We ran r2SCAN+rVV10 on the reaction C4H10O3P* + H2O → BuPO3H2 + OH* at a full inhibitor layer of butylphosphonic acid (bound by BuPO3H2 → PC4H10O3* + ½ H2; 5.4 per nm²) on bare Cu(111) surface (surface cell area 1.48 nm²) (remark: other bonds change too) and found that its H–O separation at the saddle point for the bond that forms is 1.00 angstrom, its dTS(O–H) of the bond cleaved in the reaction is 1.68 angstrom, its smallest of the 4 scissile oxygen–copper bond distances at the transition state is 2.11 angstrom, its longest oxygen–copper distance in the transition state among the 4 such bonds broken in the reaction is 2.47 angstrom, its lower bound on the imaginary frequency of the transition state is 163 cm-1 and its ΔE_ZPE of the transition state with respect to the isolated reactants is 0.02 eV. We ran r2SCAN on YReB4 (#55) (structure optimized with r2SCAN, axes chosen so that b > a > c) and found that its ballistic-limit conductance per cross-sectional area, current crossing the (001) plane is 0.275 ×10¹⁵ S/m², its ballistic-limit conductance per cross-sectional area, current crossing the (100) plane is 0.316 ×10¹⁵ S/m², its ballistic-limit conductance per cross-sectional area, current crossing the (010) plane is 0.219 ×10¹⁵ S/m², its ballistic-limit conductance per cross-sectional area, current crossing the (110) plane is 0.302 ×10¹⁵ S/m², its ballistic-limit conductance per cross-sectional area, current crossing the (101) plane is 0.304 ×10¹⁵ S/m² and its ballistic-limit conductance per cross-sectional area, current crossing the (011) plane is 0.272 ×10¹⁵ S/m². We ran optB88-vdW//rev-vdW-DF2 on the reaction Ta(NH2)(HF)F3* → Ta(NH2)F3* + HF* on N-terminated ε-TaN(10-11) (remark: the same calculation in rev-vdW-DF2 missed its lab check; freeing the products takes more than this barrier; a reactant or product has no intact minimum) and found that its Ea from the adsorbed reactant is 0.12 eV. We ran transition-state theory on r2SCAN+rVV10 on the reaction aniline → C6H6N* + H* (by C-H scission) on clean C54-TiSi2(001) (surface cell area 1.57 nm², p = 10 Pa) (remark: this method missed its lab check on sticking probabilities; assumes that the H is carried off; includes a rearrangement of the surface; the slab has a lower form; with estimated vibrations) and found that its log10 of the net rate per site in s⁻¹ at 150 °C, ignoring competing reactions is -1.7, its log10 of the net rate per site in s⁻¹ at 250 °C, ignoring competing reactions is 1.0, its log10 of the net rate per site in s⁻¹ at 350 °C, ignoring competing reactions is 2.4 and its log10 of the net rate per site in s⁻¹ at 450 °C, ignoring competing reactions is 2.2. When the reaction Mo(PhEt)2 → C16H19Mo* + H* (by C-H scission; Mo(PhEt)2 = bis(ethylbenzene)molybdenum) at a full inhibitor layer of (dimethylamino)trimethylsilane (bound by SiMe3(NMe2) → SiC5H14N* + ½ H2; 2.0 per nm²), less one molecule per cell, on bare Mo(110) surface (surface cell area 1.54 nm², p = 10 Pa) is calculated with transition-state theory on rev-vdW-DF2//r2SCAN+rVV10 (remark: not checked against measurements; a structure isn't fully relaxed; assumes that the H is carried off; with estimated vibrations), the log10 of the net rate per site in s⁻¹ at 150 °C, ignoring competing reactions is 4.2, the log10 of the net rate per site in s⁻¹ at 250 °C, ignoring competing reactions is 4.1 and the log10 of the net rate per site in s⁻¹ at 350 °C, ignoring competing reactions is 4.1. We ran r2SCAN ΔSCF on HSE06 geometries on a Si atom (bonded to 2 O at 1.61 to 1.62 Å, 1 N at 1.83 Å and 1 Si at 2.33 Å; 2.3 Å from the defect's centre; 0.9 Å into the amorphous Si4O5N2 from the interface) at interstitial H (charge +1; 1.7 Å into the amorphous Si4O5N2 from the interface) in a stack of Si4O5N2 on Si(001) (remark: atoms' shifts narrowly missed their lab check; one small model of the interface; the frozen core made Si's shifts 12% too large in test molecules) and found that its EB(Si 2p, with defect) − EB(Si 2p, same atom without defect) is 1.16 eV. When SiO2 (P3121) (α-quartz structure, in shear on (01-11) along [2-1-10], other stresses relaxed) is calculated with r2SCAN (remark: not checked against measurements; the indices depend on the axes' setting, which may be turned 180° about c from the usual one), the γ_eng at τ_peak is 29.8 %. When an O atom (bonded to 2 In, 1 Ga and 1 Zn; 3.58 Å from the defect) at an O vacancy holding two H (charge +2; as one H on metal and a hydroxyl; the missing O was bonded to 2 In and 2 Zn; nearest metals In at 1.9 Å, In at 2.1 Å, Zn at 2.4 Å, Zn at 3.1 Å and Ga at 3.6 Å) in low-density a-InGaZnO4 (ρ = 5.53 g/cm³) is calculated with r2SCAN (remark: such values missed their lab check; a learned potential made the glass), the ¹⁷O quadrupole coupling constant (C_Q) is 2.23 MHz and the ηQ is 0.58.